We ran MACE-MPA-0 (machine-learned potential) on rhombohedral ordered Ga0.4In0.4Al0.2N in #166 (keeping the Sc2In2AlN5 lattice) (remark: without LO-TO splitting) and found that its highest phonon wavenumber at q = 0 (without LO–TO splitting) is 546 1/cm.